Calculated properties

formula  system  functional  remark  isotropic hyperfine constant A_iso of ¹¹⁵In [MHz]  ¹¹⁵In A-tensor principal value (smallest by absolute value) [MHz]  intermediate-magnitude principal value of the ¹¹⁵In hyperfine tensor [MHz]  largest-magnitude principal value of the ¹¹⁵In hyperfine tensor [MHz]
non-crystalline In–Ga–Zn oxide with [In]:[Ga]:[Zn] = 3:2:1  In atom (neighbours O at 2.08, 2.11, 2.12 and 2.18 Å; nearest metal Zn at 2.96 Å; 2.19 Å from the defect) with the most spin in its sphere at an O vacancy holding one H (charge 0; as H on metal; the missing O was bonded to 1 In, 1 Ga and 1 Zn; nearest metals Zn at 1.9 Å, Ga at 1.9 Å, In at 2.2 Å, Ga at 3.3 Å and Ga at 3.8 Å)  LAK on r2SCAN geometries  not checked against measurements; a learned potential made the glass; the isotropic part lacks core polarization; this form is never the stable one in HSE06  2139  2069  2074  2275